Calculated properties

Task: estimate the r2SCAN+rVV10 result for a C atom (in C8H25HfN4; bonded to 3 H and N; C-N 1.46 Å; one of 2 alike) of reacted Hf(NMe2)4 (turned into C8H25HfN4 (with H from the slab, on O)) on Si0.5Ge0.5(100) with every Si–Ge dimer saturated by OH (on Si) and H (on Ge), adjacent dimers in a row oppositely oriented (surface coverage 0.82 nm⁻²) (remark: one random arrangement of the alloy; other products may be lower).
Answer: shortest C–H bond length 1.09 angstrom, longest C–H bond 1.10 angstrom and Δz above the uppermost heavy atom of the adsorbate-free surface 2.7 angstrom

Q: What does r2SCAN+rVV10 give for a C atom (in C4H13MoN2O; bonded to 3 H and N; one of 4 alike) of the adsorbed product of the step O-Mo(NMe2)3* + H2O → O-Mo(NMe2)2(OH)* + HNMe2 (earlier: Mo(NMe2)4 binds at O-H and loses NMe2 as HNMe2) on α-cristobalite SiO2(101) with 4.9 Q³ silanols/nm² (surface coverage 0.61 nm⁻²) (remark: not fully relaxed in its magnetic state; the product may have lower forms)?
A: The shortest C–H bond length is 1.09 angstrom, the longest C–H bond is 1.10 angstrom, the d_C-N is 1.46 angstrom and the Δz above the uppermost heavy atom of the adsorbate-free surface is 2.7 angstrom.